Simulation summary

Calculations on a (010) slab of InPt₄₀Fe₁₅ (space group P1) with DFT (r2SCAN) yield a surface formation energy of 2.0 J m-2.